crystal  symmetry  case  experiment  method  remark  calculated bandgap [eV]
SnIn2Ag2  P4/mbm, no. 127  (101) surface plane, film 7.6 angstroms in thickness  -  PBEsol  -  0.0
Cd2HgSSe2  P1, no. 1  -  -  SG4  doubtful: the gap is so narrow that the bands may be crossed or inverted  0.1
Zr4N5  C2/m, no. 12  (001) surface plane, film 20.4 angstroms in thickness  -  HSE06  -  0.0
Al3Co2RhHf3  P-62m, no. 189  (10-10) surface plane, film 11.9 angstroms in thickness  -  r2SCAN+rVV10  -  0.0
Sr2K2Ge2O7  P-3, no. 147  -  -  mBEEF  -  3.7
ULi2F8  I4/mmm, no. 139  -  -  HISS  -  5.7
δ-Ni3Nb  -  (001) surface plane, film 9.0 angstroms in thickness  -  HSE06  -  0.0
Ru5Ni2  R-3m  (11-20) surface, 5.3 Å film  -  HSE03  -  0.0
Ag2CuNTe4  P-421m  -  -  r2SCAN+SOC  -  0.0
Sn3Rh2RuMg3  P-62m, no. 189  (10-10) surface plane, film 19.5 angstroms in thickness  -  HISS  -  0.0
Cu8Ni  I4/mmm, no. 139  (001) surface plane, film 3.6 angstroms in thickness  -  HSE06  -  0.0
Rb4TeSSe4  Cm, no. 8  -  -  r2SCAN  -  1.1
SnBr2  P6_3/m, no. 176  (10-11) surface plane, film 8.1 angstroms in thickness  bulk SnBr2 (Pnma): band gap 3.4 eV  HSE12s  -  3.6
VIr3  P63/mmc  (10-10) surface, 9.4 Å film  -  PBEsol  -  0.0
Sr4Sb2O  I4mm, no. 107  (100) surface plane, film 9.9 angstroms in thickness  -  PBEsol  -  0.4
Sn2AgNi3Sb  Cm, no. 8  -  -  r2SCAN  -  0.0